DFT results

Nb4N3 (space group I4/mmm), chromium impurity atoms dissolved, chemical-potential range limited by precipitation of the pure elements or by vacancies forming spontaneously, without other compounds as competing phases by PBEsol on r2SCAN geometries (remark: the same calculation in r2SCAN missed its lab check) → equilibrium activation energy Q for diffusion via Nb vacancies in the Nb-rich limit, measured from its lowest-energy site 5.24 eV, activation energy for Nb-vacancy-mediated diffusion at equilibrium under N-rich conditions, referenced to the most stable site 3.21 eV